First-principles data

With r2SCAN meta-GGA, we obtain for monoclinic CaHfSi2O7 [C2] (remark: signs depend on the cell's orientation) an ionic part of the EO coefficient r41 of 1.81 pm/V, an ionic part of the EO coefficient r43 of -1.52 pm/V, an ionic part of the EO coefficient r32 of -0.92 pm/V, an ionic part of the EO coefficient r52 of 0.38 pm/V, an ionic part of the EO coefficient r63 of 0.39 pm/V and an ionic part of the EO coefficient r22 of 0.19 pm/V.
Calculations on cubic Li2CuSb [F-43m] with r2SCAN meta-GGA (remark: signs depend on the cell's orientation) yield an ionic part of the EO coefficient r41 of -1.00 pm/V.